When the neutral Zr vacancy (V_{Zr}) in AgAu6Zr (No. 12) (32-atom cell) is calculated with r²SCAN, the average DOS within approximately ±0.4 eV of the Fermi level is 0.383 states/eV per atom.
We ran r2SCAN+SOC on the neutral Pt vacancy (V_{Pt}) (next to 6 Cu and 6 Pt) in Cu2Pt7 (No. 162) (27-atom cell) and found that its average DOS within approximately ±0.4 eV of the Fermi level is 0.983 states/eV per atom.
We ran DFT-LDA on GaCoTi2 (No. 123) and found that its average DOS within approximately ±0.4 eV of the Fermi level is 1.044 states/eV per atom.
When K substituting for Ba in BaAl4 (I4/mmm) (20% K) is calculated with PBEsol+D3(BJ), the average DOS within approximately ±0.4 eV of the Fermi level is 0.264 states/eV per atom.
When Au7Ca (No. 225) is calculated with HISS, the average DOS within approximately ±0.4 eV of the Fermi level is 0.279 states/eV per atom.
When Ni substituting for Ir in Sr2IrGe (R3m) (25% Ni) is calculated with GGA-PBEsol, the average DOS within approximately ±0.4 eV of the Fermi level is 0.830 states/eV per atom.
When a Hf-for-Ca substitution (Hf_{Ca}) (6-fold site) in ZnCa3 (No. 63) (1 in 18) is calculated with GGA-PBEsol, the average DOS within approximately ±0.4 eV of the Fermi level is 1.085 states/eV per atom.
When a Ga-for-Pd substitution (Ga_{Pd}) in PdSe2 (No. 205) (1 in 8) is calculated with r2SCAN+SOC, the average DOS within approximately ±0.4 eV of the Fermi level is 0.548 states/eV per atom.
We ran r²SCAN on a S-for-O substitution (S_{O}) (6-fold site) in CuLa2O4 (No. 64) (1 in 16) and found that its average DOS within approximately ±0.4 eV of the Fermi level is 0.136 states/eV per atom.
When a Mg-for-Zn substitution (Mg_{Zn}) in ZnNiIrBa (No. 160) (1 in 8) is calculated with r²SCAN, the average DOS within approximately ±0.4 eV of the Fermi level is 0.618 states/eV per atom.
We ran v2-sregTM on neutral antisite Al on the Mg sublattice (Al_{Mg}) (next to 11 Al and 1 Mg) in Al13Mg3 (No. 38) (32-atom cell) (remark: doubtful: the k-mesh, or the interpolation on it, may be too coarse) and found that its average DOS within approximately ±0.4 eV of the Fermi level is 0.347 states/eV per atom.
We ran WC on Ta substituting for Rh in CsCl-type RhIn (Pm-3m) (1 in 16) and found that its average DOS within approximately ±0.4 eV of the Fermi level is 0.543 states/eV per atom.
When a neutral H interstitial defect (H_{i}) in Sn3La3Ca2 (No. 193) (32-atom cell) is calculated with vdW-DF-cx, the average DOS within approximately ±0.4 eV of the Fermi level is 0.506 states/eV per atom.
We ran DFT-LDA on Pd substituting for Pt (site 2 of 3) in MoPt5Cu4 (P4/mmm) (20% Pd) and found that its average DOS within approximately ±0.4 eV of the Fermi level is 0.892 states/eV per atom.
We ran GAM on a Hf-for-Ir substitution (Hf_{Ir}) in A15 IrMo3 (1 in 8) and found that its average DOS within approximately ±0.4 eV of the Fermi level is 1.046 states/eV per atom.
When CuAl4 (I4/mmm) is calculated with r2SCAN+D3(BJ), the average DOS within approximately ±0.4 eV of the Fermi level is 0.320 states/eV per atom.
We ran HISS on Mo4Al4B15C (Cm) and found that its average DOS within approximately ±0.4 eV of the Fermi level is 0.204 states/eV per atom.
We ran HSE on neutral antisite S on the P sublattice (S_{P}) in NiPS (No. 29) (24-atom cell) and found that its average DOS within approximately ±0.4 eV of the Fermi level is 0.453 states/eV per atom.
When Y2RhNi3Ga4 (C222) is calculated with optPBE-vdW, the average DOS within approximately ±0.4 eV of the Fermi level is 0.623 states/eV per atom.
We ran vdW-DF3-opt2 on W2As3 (C2/m) and found that its average DOS within approximately ±0.4 eV of the Fermi level is 0.383 states/eV per atom.
We ran GGA-PBEsol on In substituting for Ge in BaMgAgGe2 (I-4m2) (1 in 18) and found that its average DOS within approximately ±0.4 eV of the Fermi level is 0.281 states/eV per atom.
We ran GGA-PBEsol on Ta4ReWMn2 (Pmm2) and found that its average DOS within approximately ±0.4 eV of the Fermi level is 0.492 states/eV per atom, its Hill-averaged shear modulus GH is 118.5 GPa, its Young's modulus (Voigt–Reuss–Hill average) is 309.6 GPa, its maximum zone-centre vibrational frequency of the computational cell is 275.2 cm⁻¹, its formation energy referenced to the Pmma phases of Ta2WMn and Ta2ReMn is -0.389 meV atom⁻¹ and its VRH Poisson's ratio is 0.307.
We ran HSE on a Cd-for-Mo substitution (Cd_{Mo}) in MoP (No. 156) (1 in 18) and found that its average DOS within approximately ±0.4 eV of the Fermi level is 0.285 states/eV per atom.
When Ga substituting for Si in BaZnSi (P63/mmc) (12.5% Ga) is calculated with HSE, the average DOS within approximately ±0.4 eV of the Fermi level is 0.274 states/eV per atom.